Simulation summary

- trigonal In2AlN2Sb (space group No. 156): DFT (PBEsol) formation energy per atom -0.10 eV/atom